Task: estimate the ωB97M-V//ωB97X-D3(BJ) result for the reaction GaO₂(g) + e⁻ → GaO⁺(g) + O⁻(g) + e⁻ (remark: not checked against measurements; unsure, as CCSD(T) disagrees).
Answer: thermochemical threshold energy at 0 K 11.28 eV

Task: estimate the DFT (r2SCAN) result for SiO2 (P3121) (α-quartz structure, in tension along [10-10], other stresses relaxed).
Answer: distance between the Si-O neighbours that the load stretches most (at 10% tensile strain) 1.626 Å, distance between the Si-O neighbours that the load stretches most (at 12.5% tensile strain) 1.634 Å, distance between the Si-O neighbours that the load stretches most (at 15% tensile strain) 1.642 Å, distance between the Si-O neighbours that the load stretches most (at 17.5% tensile strain) 1.652 Å, distance between the Si-O neighbours that the load stretches most (at 20% tensile strain) 1.663 Å and distance between the Si-O neighbours that the load stretches most (at 22.5% tensile strain) 1.677 Å

Q: What does DFT (LDA) give for a (110) rs-MgO/rs-BeO SL (4 and 2 cation planes in turn, stress-free, space group P21) (remark: not checked against measurements)?
A: The calculated band gap is 5.03 eV.

Q: What does r2SCAN ΔSCF on r2SCAN+rVV10 geometries give for a C atom (in C2H5; bonded to 2 H and C, and to Al and 2 Ni of the surface) of reacted GaEt3 (split into C4H10Ga (on Al and Ni) and C2H5 (on Al and Ni)) on bare NiAl(110) surface (coverage 1.08 per nm²) (remark: its lab check passed, but had no case like this; other products may be lower)?
A: The core-level C 1s binding energy (from the Fermi level, calibrated to one measured line) is 283.89 eV.

Q: What does PBE0-D3(BJ)//ωB97X-D3(BJ) give for the gas-phase ion-pair formation e⁻ + AlCl2(NEtMe) → AlCl(NEtMe)⁺ (rearranged) + Cl⁻ + e⁻ (remark: not checked against measurements)?
A: The thermochemical threshold energy at 0 K is 8.07 eV.

Q: What does LAK on r2SCAN geometries give for heavily P-doped 4H-SiC (P6_3mc) with 6.25% substitution on the Si sublattice (3.0×10²¹ cm⁻³) (periodic array of neutral dopants, site beside 4 C (quasi-cubic), at the undoped r2SCAN lattice, site symmetry 3m, no spin-orbit coupling) (remark: the same calculation in HSE06 missed its lab check; another form is close in energy, and other methods may prefer it; the Fermi level is uncertain)?
A: The Fermi level above the valence band edge is 3.313 eV.

Task: estimate the ωB97X-D3(BJ) result for the gas-phase oxidative addition of H₂O to Co(CH₂CHCH₂)(CO)₂ to form CoH(CH₂CHCH₂)(OH)(CO)₂.
Answer: Hirshfeld charge on the Co in the first reactant -0.01 e, O-H distance (reacting bond in the second reactant) 0.96 Å, O-H Mayer bond order (reacting bond in the second reactant) 1.00 and Hirshfeld charge on the O in the second reactant -0.33 e

Task: estimate the transition-state theory on rev-vdW-DF2//r2SCAN+rVV10 result for the reaction [C4H10N]* + MoCl5 → Cl* + [C4H10N]MoCl4 at a full inhibitor layer of butylamine (bound by BuNH2 → C4H10N* + ½ H2; 5.6 per nm²) on bare TiN(100) surface (1.78 nm² cell, gas at 10 Pa) (remark: not checked against measurements; from a constrained structure, not a true saddle; the top may be a constrained point on the way into the layer; with estimated vibrations).
Answer: log10 of the reaction probability per collision (400 °C) -4.3

Q: What does r2SCAN ΔSCF give for an O atom (neighbours Zn at 2.03 Å (which has 4 O), In at 2.14 Å (5 O), In at 2.16 Å (5 O), In at 2.20 Å (6 O)) in amorphous InGaZnO4 (cooled at 3 K/ps) (defect-free, quenched sample 2) (remark: not checked against measurements; a learned potential made the glass)?
A: The core-level O 1s binding-energy shift (relative to its element's mean in the defect-free film) is 0.51 eV.

Task: estimate the scalar-relativistic MP2 result for an isolated pair of neutral Ru and Bi atoms (lowest electronic state found, relative to the separate atoms) (remark: not checked against measurements; lacks spin-orbit coupling, which matters here).
Answer: interaction energy (1.2 Å apart) 132.8 eV, interaction energy (1.4 Å apart) 56.05 eV, interaction energy (1.5 Å apart) 34.98 eV, interaction energy (1.6 Å apart) 21.45 eV, interaction energy (1.8 Å apart) 6.337 eV and interaction energy (2 Å apart) 0.028 eV

Q: What does r2SCAN+rVV10 give for a surface Si atom (bonded to 3 Si, and to Cl of the adsorbate; 0.3 Å below the adsorbate-free surface's top heavy atom; one of 2 alike) beside reacted SOCl2 (split into OS (on Si) and 2 × Cl (on Si)) on bare Si(100), with buckled dimers (p(2×2)) (coverage 0.85 per nm²) (remark: other products may be lower)?
A: The shortest bond length Si-Si is 2.35 Å, the longest bond length Si-Si is 2.42 Å and the bond length Si-Cl (to the adsorbate) is 2.07 Å.

Task: estimate the DFT (r2SCAN) result for Re on Zr's site in monoclinic ZrO2 (P21/c) (net spin 1 μB at charge -2 and 0 μB at charge -3) (remark: one charge is never the lowest (negative U); the spin is unsure; a lower electronic state was found; one vibration describes it poorly; the host also self-traps holes; such barriers missed their lab check, and real ones can be far lower).
Answer: Marcus capture barrier (hole capture at charge -3) 2.43 eV